Computed values

Formula  Space group  Method  Mean atomic volume [Å3/atom]
calcium palladium germanide (CaPd₂Ge₂)  #139  DFT-PBEsol  18.4